Task: estimate the r2SCAN result for the Σ7 (321)[-111] symmetric tilt grain boundary in bcc Mo (pulled along its normal at 0 K with the lateral lattice held, 30-site bicrystal 2.7 Å across at its narrowest with boundaries 13 Å apart, 450 eV cutoff, strain counted from the clean bicrystal's length).
Answer: distance between the Mo-Mo neighbours that the load stretches most (at 0% strain) 2.82 Å and centre-to-nearest-nucleus radius of the biggest void at 0% elongation 2.0 Å